First-principles data

gas-phase ion-pair formation e⁻ + SnCl3(acac) → SnCl2(acac)⁺ + Cl⁻ + e⁻, acac: acetylacetonato by PBE0-D3(BJ)//ωB97X-D3(BJ) (remark: not checked against measurements) -> thermodynamic energy threshold E_thr at 0 K 6.53 eV
I⁺ fragment ion production via e⁻ + TiClI → TiCl + I⁺ + 2e⁻ in the gas phase by B2GP-PLYP-D3(BJ)//ωB97X-D3(BJ) (remark: not checked against measurements; includes a large, rough spin-orbit shift) -> thermodynamic energy threshold E_thr at 0 K 13.97 eV
gas-phase dissociative ionization e⁻ + WOCl4(NHMe2) → WOCl3(NHMe2)⁺ + Cl + 2 e⁻ by ωB97M-V//ωB97X-D3(BJ) (remark: not checked against measurements) -> thermodynamic energy threshold E_thr at 0 K 9.96 eV
Br-loss channel forming BBr2(CO)⁻ in DEA to gaseous BBr3(CO) by B2GP-PLYP-D3(BJ)//ωB97X-D3(BJ) (remark: not checked against measurements) -> thermodynamic energy threshold E_thr at 0 K 1.00 eV
gas-phase dissociative electron attachment e⁻ + TiCpBr3 → TiCpBr2⁻ + Br by PBE0-D3(BJ)//ωB97X-D3(BJ) (remark: not checked against measurements) -> thermodynamic energy threshold E_thr at 0 K 1.28 eV
gas-phase ion-pair formation e⁻ + HfBr(NMe2)2 → Hf(NMe2)2⁺ + Br⁻ + e⁻ by r²SCAN-D4//ωB97X-D3(BJ) (remark: not checked against measurements) -> thermodynamic energy threshold E_thr at 0 K 7.07 eV
gas-phase dissociative ionization e⁻ + InMe3 → InMe2 + CH3⁺ + 2 e⁻ by B2GP-PLYP-D3(BJ)//ωB97X-D3(BJ) (remark: not checked against measurements) -> thermodynamic energy threshold E_thr at 0 K 12.40 eV
gas-phase dissociative ionization e⁻ + AlMe2(NH3) → AlMe2⁺ + NH3 + 2 e⁻ by CCSD(T)//ωB97X-D3(BJ) (remark: not checked against measurements) -> thermodynamic energy threshold E_thr at 0 K 7.04 eV
gas-phase ion-pair formation e⁻ + GeH3(OSiMe3) → GeH2(OSiMe3)⁺ + H⁻ + e⁻ by r²SCAN-D4//ωB97X-D3(BJ) (remark: not checked against measurements) -> thermodynamic energy threshold E_thr at 0 K 9.82 eV
the gas-phase dissociative electron attachment e⁻ + TeOBr → TeBr⁻ + O by ωB97M-V//ωB97X-D3(BJ) (remark: not checked against measurements) -> thermodynamic energy threshold E_thr at 0 K 1.06 eV
dissociative electron attachment to gas-phase ZnClI yielding I⁻ and ZnCl by B2GP-PLYP-D3(BJ)//ωB97X-D3(BJ) (remark: not checked against measurements) -> thermodynamic energy threshold E_thr at 0 K 0.30 eV
gas-phase dissociative ionization e⁻ + WF5(OtBu) → WF4(OtBu)⁺ (as loosely held pieces) + F + 2 e⁻ by PBE0-D3(BJ)//ωB97X-D3(BJ) (remark: not checked against measurements) -> thermodynamic energy threshold E_thr at 0 K 11.98 eV
the gas-phase dissociative ionization e⁻ + ScCl3(SMe2) → ScCl3 + Me2S⁺ + 2 e⁻ by PBE0-D3(BJ)//ωB97X-D3(BJ) (remark: not checked against measurements) -> thermodynamic energy threshold E_thr at 0 K 9.82 eV
electron ionization of gaseous AlCl(SH) with neutral loss of AlCl to leave SH⁺ and 2 free electrons by ωB97M-V//ωB97X-D3(BJ) (remark: not checked against measurements) -> thermodynamic energy threshold E_thr at 0 K 12.23 eV
gas-phase dissociative ionization e⁻ + NiF(acac) → NiF⁺ + acac + 2 e⁻, acac: acetylacetonato by B2GP-PLYP-D3(BJ)//ωB97X-D3(BJ) (remark: not checked against measurements) -> thermodynamic energy threshold E_thr at 0 K 13.63 eV
Cl-loss channel forming TaCl4(C2H4)⁻ in DEA to gaseous TaCl5(C2H4) by r²SCAN-D4//ωB97X-D3(BJ) (remark: not checked against measurements) -> thermodynamic energy threshold E_thr at 0 K 0.40 eV
gas-phase dissociative ionization e⁻ + Si(OMe)3(OtBu) → Si(OMe)3⁺ + OtBu + 2 e⁻ by ωB97M-V//ωB97X-D3(BJ) (remark: not checked against measurements) -> thermodynamic energy threshold E_thr at 0 K 11.44 eV
Li⁺ formation with allyl radical loss by electron impact in the gas phase (e + Li(C3H5) → Li⁺ + C3H5 + 2e) by B2GP-PLYP-D3(BJ)//ωB97X-D3(BJ) (remark: not checked against measurements) -> thermodynamic energy threshold E_thr at 0 K 7.58 eV
gas-phase dissociative electron attachment e⁻ + GeCl3(OtBu) → GeCl2(OtBu) + Cl⁻ by B2GP-PLYP-D3(BJ)//ωB97X-D3(BJ) (remark: not checked against measurements) -> thermodynamic energy threshold E_thr at 0 K 0.34 eV
gas-phase dissociative electron attachment e⁻ + HfMeF2 → HfF2⁻ + CH3 by B2GP-PLYP-D3(BJ)//ωB97X-D3(BJ) (remark: not checked against measurements) -> thermodynamic energy threshold E_thr at 0 K 2.15 eV
H⁺ fragment ion production via e⁻ + SiHFBr → SiFBr + H⁺ + 2e⁻ in the gas phase by PBE0-D3(BJ)//ωB97X-D3(BJ) (remark: not checked against measurements) -> thermodynamic energy threshold E_thr at 0 K 15.60 eV
gas-phase dissociative electron attachment e⁻ + Zr(MeCp)Me(OMe) → Zr(MeCp)(OMe) + CH3⁻ by PBE0-D3(BJ)//ωB97X-D3(BJ) (remark: not checked against measurements) -> thermodynamic energy threshold E_thr at 0 K 2.98 eV
the gas-phase dissociative electron attachment e⁻ + SiMe2(NEtMe) → SiMe(NEtMe) + CH3⁻ by B2GP-PLYP-D3(BJ)//ωB97X-D3(BJ) (remark: not checked against measurements) -> thermodynamic energy threshold E_thr at 0 K 2.07 eV
the gas-phase dissociative ionization e⁻ + La(vinyl)Cl2 → LaCl2⁺ + C2H3 + 2 e⁻ by r²SCAN-D4//ωB97X-D3(BJ) (remark: not checked against measurements) -> thermodynamic energy threshold E_thr at 0 K 9.13 eV
gas-phase dissociative ionization e⁻ + 4-ClC6H4NH2 → C6H6N⁺ (SMILES Nc1cc[c]cc1) + Cl + 2 e⁻, parent molecule: 4-chloroaniline by PBE0-D3(BJ)//ωB97X-D3(BJ) -> thermodynamic energy threshold E_thr at 0 K 11.69 eV
the gas-phase dissociative electron attachment e⁻ + AlH2(vinyl) → AlH2 + C2H3⁻ by ωB97M-V//ωB97X-D3(BJ) (remark: not checked against measurements) -> thermodynamic energy threshold E_thr at 0 K 3.27 eV
As⁻ + CF3 channel in DEA to As(CF3) in the gas phase by r²SCAN-D4//ωB97X-D3(BJ) (remark: not checked against measurements) -> thermodynamic energy threshold E_thr at 0 K 1.43 eV
gas-phase dissociative ionization e⁻ + CuEt → Cu + C2H5⁺ + 2 e⁻ by ωB97M-V//ωB97X-D3(BJ) (remark: not checked against measurements) -> thermodynamic energy threshold E_thr at 0 K 10.19 eV
the gas-phase ion-pair formation e⁻ + InF3(C2H4) → InF2(C2H4)⁺ + F⁻ + e⁻ by PBE0-D3(BJ)//ωB97X-D3(BJ) (remark: not checked against measurements) -> thermodynamic energy threshold E_thr at 0 K 9.01 eV
gas-phase dissociative ionization e⁻ + TaF5(OMe2) → TaF4(OMe2) + F⁺ + 2 e⁻ by r²SCAN-D4//ωB97X-D3(BJ) (remark: not checked against measurements) -> thermodynamic energy threshold E_thr at 0 K 23.94 eV
Br⁺ fragment ion production via e⁻ + GaBrI → GaI + Br⁺ + 2e⁻ in the gas phase by CCSD(T)//ωB97X-D3(BJ) (remark: not checked against measurements) -> thermodynamic energy threshold E_thr at 0 K 13.27 eV
gas-phase dissociative ionization e⁻ + GaHEt → GaEt⁺ + H + 2 e⁻ by CCSD(T)//ωB97X-D3(BJ) (remark: not checked against measurements) -> thermodynamic energy threshold E_thr at 0 K 9.09 eV